Calculated properties

- cubic In6PtGe2O9 in Fm-3m, antisite platinum on the germanium sublattice (PtGe), in the growth limit that most favours this defect: r²SCAN with HSE06 band edges E_f(q = +1, E_F = E_VBM) 6.68 eV, E_f(q = -1, E_F = E_VBM) 7.68 eV, E_f(q = -2, E_F = E_VBM) 9.10 eV, E_f(q = -3, E_F = E_VBM) 10.96 eV, E_f(q = -4, E_F = E_VBM) 13.13 eV
- orthorhombic Si2N2O in Cmc2_1, nitrogen–fluorine defect pair (NO–FO): DFT-HSE06 (remark: F_O–N_O(-2) has rearranged away from the named sites) net magnetic moment of the defect with charge -2 0 μB
- wurtzite GaN in P63mc, Ge on Ga's site next to a vacancy of N: DFT-HSE06 binding energy E_b for Ge_Ga⁺ + v_N⁺ -> (Ge_Ga-v_N)²⁺ (positive if bound) -0.54 eV, binding energy E_b for Ge_Ga⁺ + v_N⁰ -> (Ge_Ga-v_N)⁺ (positive if bound) 0.36 eV, binding energy E_b for Ge_Ga⁺ + v_N⁻ -> (Ge_Ga-v_N)⁰ (positive if bound) 1.08 eV
- tetragonal AlN in P4_2/mnm, nitrogen self-interstitial (N_i): r²SCAN with HSE06 band edges (-/3-) thermodynamic transition level above the valence band edge 4.76 eV, (-/3-) thermodynamic transition level below the conduction band edge 0.44 eV
- trigonal SnTl2TeO6 in P-31c: DFT-HSE06 computed monolayer energy gap 4.02 eV
- cubic La2SrO4(110) surface in Fd-3m, outermost layer half a plane of La, subsurface O: DFT-r2SCAN outward displacement of the outermost La atoms relative to the slab centre -0.02 Å
- rhombohedral CoLa2Ba2Te2O12(0001) surface in R-3, outermost layer Ba, subsurface 3 O: r²SCAN+U outward displacement of the outermost Ba atoms relative to the slab centre -0.21 Å
- orthorhombic Al10Ge2O19(110) surface in Cmc2_1, outermost layer AlO2, subsurface AlO, AlO2 and AlO2, from the bulk band edges: DFT-HSE06 VBM depth below vacuum 7.78 eV
- 2H-MoS2 in P63/mmc, Ru on Mo's site, in the growth that favours it most: r²SCAN+rVV10 with HSE06 band edges defect formation energy E^f for a mid-gap Fermi level 2.29 eV
- Cd3Se2S in Cc, Se vacancy, site 4a at 0.38 0.08 0.13, in the growth that favours it most: r²SCAN+rVV10 with HSE06 band edges E_f(q = +2, E_F = E_VBM) -0.47 eV, E_f(q = 0, E_F = E_VBM) 1.51 eV, E_f(q = -1, E_F = E_VBM) 3.91 eV, E_f(q = -2, E_F = E_VBM) 5.62 eV
- NixMg1−xO (x = 0.625) in Fm-3m, configurationally random alloy: r²SCAN+U average sphere-integrated spin moment magnitude per Ni atom 1.67 μB
- cubic NbTl3Se4(111) surface in I-43m, outermost layer Se, subsurface Se, from the bulk band edges: DFT-HSE06 VBM depth below vacuum 6.29 eV
- cubic RuTaAs in F-43m, carbon replacing arsenic (CAs): DFT-HSE06 (remark: further charges may be stable) (+/-) thermodynamic transition level above the valence band edge 0.32 eV, (+/-) thermodynamic transition level below the conduction band edge 1.01 eV
- MgZrN2 in R-3m, Mg on Zr's site, in the growth that favours it most: r²SCAN with HSE06 band edges (remark: further charges may be stable) E_f(q = 0, E_F = E_VBM) 3.44 eV, E_f(q = -1, E_F = E_VBM) 3.45 eV, E_f(q = -2, E_F = E_VBM) 3.47 eV
- CdS1−xTex (x = 0.5) in P6_3mc, configurationally random alloy: r²SCAN+rVV10 volume 29.5 Å^3/atom
- tetragonal Zr3Ba4O10(100) surface in I4/mmm, outermost layer Zr3Ba4O10, subsurface Zr3Ba4O10: DFT-r2SCAN outward displacement of the outermost Zr atoms relative to the slab centre -0.12 Å, outward displacement of the outermost Ba atoms relative to the slab centre -0.15 Å
- rhombohedral Te in R-3m: r²SCAN+rVV10 E_exf 20.5 meV/Å^2, E_exfoliation 104 meV atom⁻¹, E_exf (lower-energy stacking) 22.7 meV/Å^2
- (InxSc1−x)2O3 (x = 0.25) in Ia-3, configurationally random alloy: DFT-r2SCAN ΔE_f -3.34 eV atom⁻¹
- trigonal ZnMg2O3 in P-3m1, erbium replacing zinc (ErZn): DFT-HSE06 (remark: 4f levels left out) (+/0) thermodynamic transition level above the valence band edge 4.94 eV, (+/0) thermodynamic transition level below the conduction band edge 0.03 eV
- SrAl2GeO6 in C2/c, Al on Ge's site: r²SCAN with HSE06 band edges (remark: further charges may be stable) full width at half maximum of the emission band at 300 K for electron capture at charge 0 0.79 eV
- orthorhombic Ir3Ba4O10(021) surface in Cmce, outermost layer Ba, subsurface O: DFT-r2SCAN work function Φ 3.28 eV
- α-Nb2C(001) surface in Pnma, outermost layer half a plane of Nb, subsurface C, C and 4 Nb: DFT-r2SCAN outward displacement of the outermost Nb atoms relative to the slab centre -0.14 Å
- orthorhombic GaMg2SbN4 in Pmn2_1, nitrogen vacancy defect (VN), Wyckoff site 2a, x = 0, y = 0.34, z = 0.13: r²SCAN with HSE06 band edges (remark: further charges may be stable) full width at half maximum of the emission band at 300 K for electron capture at charge +2 0.49 eV
- tri-alpha-PbO2-type Ta2ZnO6, zinc self-interstitial (Zn_i): r²SCAN with HSE06 band edges (remark: further charges may be stable) unpaired electron number in the q = +2 state 0.00, unpaired electron number in the q = +1 state 1